First-principles data

| Formula | Space group | System | Method | Remark | ¹⁷O A-tensor eigenvalue of smallest magnitude [MHz] | Oxygen-17 hyperfine interaction tensor eigenvalue with the middle absolute value [MHz] | Principal component of A(¹⁷O) with the largest absolute value [MHz] | Core spin-polarisation contribution to A<sub>iso</sub>(¹⁷O) [MHz] |
|---|---|---|---|---|---|---|---|---|
| polar orthorhombic hafnium oxide | Pca2<sub>1</sub> | titanium-hydrogen pair (Ti<sub>Hf</sub>–H<sub>i</sub>), charge +2, spin 1/2, about C1 symmetry, nucleus: O with 3 Hf at 2.06 to 2.17 Å, 2.77 Å from the atom with the most spin | HSE06 | the electron may be partly the host's own | 0.23 | 0.41 | -12.4 | 3.46 |
| α-alumina | R-3c | rhodium in an interstitial position, charge 0, spin 1/2, about C1 symmetry, nucleus: O with 4 Al at 1.82 to 2.20 Å and 1 Rh at 2.10 Å, 2.1 Å from the atom with the most spin | HSE06 | - | -24.4 | -25.1 | -55.8 | 7.39 |